Calculated properties

BCl3 adsorbed on hydroxylated rutile SnO2(110), with 4.7 terminal OH and 4.7 bridging OH per nm², coverage 0.78 per nm², intact by r²SCAN+rVV10 => shortest B(adsorbate)-O(surface) bond length 1.47 Å, shortest H-bond distance r(H···Cl), surface O-H donor 2.06 Å, largest change in d(B–Cl) from the free to the adsorbed molecule 0.171 Å
BF3 on TiN(111) with θ(O) = 1 ML in the next N lattice positions and θ(H) = 1/3 ML on top of the O, intact molecule, surface coverage 1.08 nm^-2 by vdW-DF2 (remark: an idealized termination) => shortest B(adsorbate)-O(surface) bond length 1.56 Å